r²SCAN+rVV10 predicts that triclinic C12H20N6O2 in P-1 has a minimum hydrogen–nitrogen bond distance d_min of 1.03 Å, a minimum carbon–hydrogen bond distance d_min of 1.09 Å, a minimum carbon–oxygen bond distance d_min of 1.24 Å and a minimum carbon–nitrogen bond distance d_min of 1.31 Å.